Computed values

Compound	Space group	Functional	Remark	Relative energy vs. the I-4m2 polymorph [meV/atom]
GeSn	P6_3mc, No. 186	GGA-PBE	-	-120.6
wurtzite GeSi	P6_3mc, No. 186	LDA (VWN)	doubtful: it includes the strain energy of another functional's geometry	-217.0
GeSb2Se4	R-3m	LDA	doubtful: it includes the strain energy of another functional's geometry	74.78